Calculated properties

| crystal | symmetry | case | functional | remark | result |
|---|---|---|---|---|---|
| gas-phase reaction Al(hfac)(CH3)2 → Al(CH3)2 + hfac | - | hfac: hexafluoroacetylacetonate | optB88-vdW//PBE0-D3(BJ) | not checked against measurements | ΔH$_r$(T = 298 K) 563.8 kJ/mol |
| Co substituting for Ni at the Σ3 (112)[1$\bar{1}$0] symmetric tilt grain boundary in NiAl with the CsCl structure | - | one solute atom per 0.80 nm² | RPBE | not checked against measurements | solute-induced change in the work of separation per solute atom in the Rice-Wang model, lowest-energy site on either fracture surface (negative = embrittling) 0.00 eV |
| AlN(0001) surface with 75% of the surface Al sites terminated by OH and 25% by H$_2$O | - | band of the O-H stretch of hydrogen-bonded OH bonded to Al (one mode per cell), 1.0 nm² cell | r2SCAN+rVV10 | the slab has an unscreened polarization field; noisy force constants | Cartesian IFC between the bonded atoms in the bond direction 46.1 eV/Å² |
| F at the asymmetric 70° grain boundary (10 -6 -4 1)/(8 -6 -2 -9) in hcp Ru | - | lowest arrangement found, 1.99 solute atoms per nm² | r2SCAN + Landauer transport | this method missed its lab check on pure metals' clean boundaries; the solute changed the boundary's structure | additional specific resistance due to the solute 0.179 fΩ m²; RA 0.939 fΩ m²; average reflection probability R for electrons incident from the (10 $\bar{6}$ $\bar{4}$ 1) grain 57.1 %; average reflection probability R for electrons incident from the (8 $\bar{6}$ $\bar{2}$ $\bar{9}$) grain 62.3 %; ballistic Landauer conductance per unit area 0.6360 ×10¹⁵ S/m² |
| monoclinic (P21/c) Hf0.5Zr0.5O2 with Y on 3.12% of the cation sites and Ta on 3.12% of the cation sites | - | stress-free, one quasi-random Hf15Zr15YTaO64 cell | LDA | not checked against measurements | ε$_∞$ (mean) 5.15 |
| monoclinic zirconium dioxide | P2$_1$/c, #14 | F in an interstitial position complexed with H in an interstitial position ($\mathrm{F_{i}}$–$\mathrm{H_{i}}$), in its lowest form at each charge | DD-r2SCAN | not checked against measurements | defect relaxation volume in charge state +1 at E$_F$ = E$_{VBM}$ 0.6 Å^3; relaxation volume of the defect with charge +1, electron chemical potential at the CBM 1.0 Å^3 |
| isolated system of one neutral bromine atom and one neutral mercury atom | - | lowest electronic state found, head-on collision, by centre-of-mass energy | scalar-relativistic PBE0 | not checked against measurements | closest-approach distance at 1 eV 2.044 Å; closest-approach distance at 3 eV 1.916 Å; closest-approach distance at 10 eV 1.706 Å; closest-approach distance at 30 eV 1.468 Å; closest-approach distance at 100 eV 1.191 Å; closest-approach distance at 300 eV 0.950 Å |
| [NbO(HPO$_4$)(OH)$_2$(H$_2$O)]⁻(aq) | - | distorted octahedral, singlet, ligand bound by 2 phosphoryl O, protonated at phosphoryl O; ligand, in any protonation state: phosphate | ωB97M-V/SMD//B3LYP-D4 with no outer waters | - | HOMO level -10.514 eV; ε$_{LUMO}$ (orbital may be diffuse) 0.726 eV; Gibbs energy of solvation in a continuum solvent -337.1 kJ/mol; electric dipole moment μ (centre-of-mass origin) 14.43 D |
| bond-switching model of amorphous SiO$_2$ at normal density | - | reaction Si-O + H2O → Si-OH + H-O of one molecule with one Si-O bond, at one 1.61 Å bond picked as typical, with the attacked Si bonded to 4 O, and the leaving O to 2 Si at an angle of 166° to the bond | transition-state theory on r2SCAN+rVV10 | not checked against measurements; the glass is a bond-switching model; the highest of 2 saddles; rough, as the saddle's unstable mode wasn't resolved; the attacked bond doesn't fully break; a higher saddle may lie on the way; no tunnelling or back reaction | common logarithm of the preexponential factor A in s⁻¹ (T = 900 °C, zero-point contribution included) 10.6 |
| wurtzite GaN | P63mc | N on Ga's site, net spin 0 μB at charge +2 and 1 μB at charge +1, in a metastable form at charge +1 | DD-r2SCAN + one-dimensional multiphonon theory with HSE06 coupling | a lower electronic state was found; depends on where the coupling is taken; such values missed their lab check badly, and real capture can be far faster | direct multiphonon hole capture cross-section at 300 K, charge state +1 9.9e-17 cm² |
| SiClI$_3$ adspecies on the Si termination of tetragonal MoSi$_2$(112) | - | - | rev-vdW-DF2 | an adsorbate has partly split | change in zero-point energy upon adsorption -0.02 eV; net QTAIM charge on the adsorbate -0.74 e; Δφ on adsorption at 1.24 nm² per adsorbate 0.30 eV; highest harmonic wavenumber of the adsorbate 441 cm^-1 |
| Si(100)-(2×1) with two F atoms per dimer, one at each end | - | surface Si atom (bonded to 3 Si, and to Cl of the adsorbate; 1.5 Å below the adsorbate-free surface's top heavy atom) beside reacted HfCl4 (split into Cl3FHf (with F from the slab, on F) and Cl (on Si)), coverage 0.85 per nm² | r2SCAN ΔSCF on r2SCAN+rVV10 geometries | its lab check passed, but had no case like this; other products may be lower | Si 2p3/2 binding energy (referenced to the vacuum level of the adsorbate-free surface, calibrated to one measured line) 106.36 eV; Si 2p3/2 chemical shift referenced to the substrate's own Si 2p3/2 line 0.81 eV; initial-state Si 2p3/2 chemical shift referenced to the substrate signal 0.55 eV; core-hole screening contribution to the Si 2p3/2 BE shift relative to the substrate signal 0.26 eV |
| clean Mo(110) | - | surface Mo atom (bonded to 10 Mo, and to N of the adsorbate; 0.1 Å above the adsorbate-free surface's top heavy atom; one of 3 alike) beside the adsorbed product of the step Hf(NMe2)4 → Hf(NMe2)3* + NMe2*, coverage 0.89 per nm² | r2SCAN on r2SCAN+rVV10 geometries | the product may have lower forms | ground-state partial charge on Mo from Bader analysis 0.24 e; Q$_{Bader}$ of Mo (final state, incl. core-hole charge) -0.20 e |
| reaction SiFClBrI(g) + e⁻ → SiClBrI(g) + F⁻(g) | - | - | CCSD(T)//ωB97X-D3(BJ) | not checked against measurements | 0 K thermochemical threshold energy 3.09 eV |
| amorphous Ta2O5 with 4.7 OH per nm² | - | reaction O-H* + HfCp2Me2 → O-Hf(C5H5)Me2* + CpH (HfCp2Me2 = bis(cyclopentadienyl)dimethylhafnium), 1.27 nm² cell | HSE06-D3(BJ)//r2SCAN+rVV10 | not checked against measurements; one patch of a glass that a learned potential made; the slab has a lower form | reaction energy from the separated reactants to the adsorbed products -1.54 eV; energy of the separated products relative to the separated reactants -0.67 eV; overall reaction energy, separated reactants to separated products (annealed surface) -0.87 eV; desorption energy of the gaseous by-product 0.87 eV |
| reaction [Ge(OH)$_4$] + HF ⇌ [GeF(OH)$_3$(H$_2$O)] in aqueous solution | - | - | LC-ωPBE-D3(BJ)/SMD//B3LYP-D4 with no outer waters | not checked against measurements, and ωB97M-V/SMD's mean absolute error on binding constants is 8.1 log units | log K value for the reaction at 25 °C 2.0 |
| polar orthorhombic (Pca21) Hf$_{0.5}$Zr$_{0.5}$O$_2$ with Ce on 6.25% of the cation sites | - | (001) film at -3% biaxial strain, one quasi-random Hf15Zr15Ce2O64 cell, uniform polarization reversal with oxygen crossing the cation planes, through Pbcm | r2SCAN | the same calculation in r2SCAN+rVV10 missed its lab check; real films switch at far lower fields | intrinsic coercive field for forward switching, from the steepest slope of the energy path 21.2 MV/cm; E$_c$,int from the path's maximum slope, backward direction 16.9 MV/cm |
| Hg$_3$NbF$_6$ | P$\bar{3}$1m, #162 | r2SCAN structure | HSE06 + Boltzmann transport with a constant mean free path | not checked against measurements; without dispersion, so weakly bound layers or chains may lie too far apart | three-axis-averaged transverse orbital Δρ/ρ(0) at Bℓ = 100 T nm (ℓ the mean free path) 0.79 %; three-axis-averaged transverse orbital Δρ/ρ(0) at Bℓ = 1000 T nm (ℓ the mean free path) 25 %; orbital Δρ$_∥$/ρ$_0$ averaged over three axes at Bℓ = 100 T·nm 0.098 %; orbital Δρ$_∥$/ρ$_0$ averaged over three axes at Bℓ = 1000 T·nm 3.2 % |
| amorphous Si$_3$N$_4$ with surface densities of 4.3 NH$_2$ and 4.3 NH per nm² | - | reaction C7H5O2* + H* → PhCOOH at a full inhibitor layer of benzoic acid (bound by PhCOOH + NH2* → C7H5O2* + NH3; 4.3 per nm²), 1.16 nm² cell | transition-state theory on HSE06-D3(BJ)//r2SCAN+rVV10 | r2SCAN+rVV10 missed its lab check on layers' densities and losses; its edge-sharing tetrahedra may be unusually reactive; one patch of a glass that a learned potential made; other bonds change too; the slab has a lower form | Arrhenius desorption energy E$_{des}$ of the gaseous product, T = 250 °C 0.94 eV; decadic logarithm of the rate constant for release of the gaseous product from the surface in s⁻¹ at 250 °C 9.0 |
| clean amorphous InGaZnO$_4$ | - | surface Zn atom (bonded to 3 O, and to O of the adsorbate; 1.8 Å below the adsorbate-free surface's top heavy atom) beside intact adsorbed Mo(CO)6, coverage 0.86 per nm² | r2SCAN on r2SCAN+rVV10 geometries | one small patch, and a learned potential made the glass | ground-state partial charge on Zn from Bader analysis 1.30 e; Q$_{Bader}$ of Zn (final state, incl. core-hole charge) 1.89 e |
| layered hexagonal Ga$_{0.75}$Sc$_{0.25}$N doped with 16.7 cat% B, held flat | - | stress-free, one quasi-random Ga28Sc12B8N48 cell | r2SCAN+rVV10 | the same calculation in HSE06 missed its lab check | calculated E$_{gap}$ (counting any defect levels) 2.11 eV |
| a Ga vacancy near the interface of pseudomorphic Al0.5Ga0.5N on GaN(0001) | - | 6.0 Å into the Al0.5Ga0.5N from interface 2, the N face, (000-1), of GaN against Al0.5Ga0.5N, at a site bonded to 4 N | HISS | one site in one model; a nearby site is lower; a lower state of another sort isn't counted; the same calculation in HSE06 missed its lab check | U_eff (q = -2) 0.43 eV |
| Cu$_2$O(100) with 5.6 bridging OH/nm² (model of native copper oxide) | - | full inhibitor layer of trimethoxy(propyl)silane (bound by Si(nPr)(OMe)3 + H* → SiC5H13O2* + CH4O), 1.43 nm² cell, 2.1 molecules per nm² | r2SCAN+rVV10 | this layer may not form | slab E$_{HOMO}$ (vacuum level = 0) -3.60 eV; E$_{CBM}$ − E$_{vac}$ of the slab -2.45 eV |
| polar orthorhombic (Pca21) Hf0.5Zr0.5O2 with Sm on 6.25% of the cation sites and compensating vacancies on 1.56% of the O sites | - | stress-free, one quasi-random Hf15Zr15Sm2O63 cell, single domain, axis 1 the long one and 3 along the polarization as counted from fluorite | HSE06 | not checked against measurements | e33 -1.32 C/m2; e31 -1.73 C/m2; e32 -1.57 C/m2; e15 -0.30 C/m2; e24 0.55 C/m2 |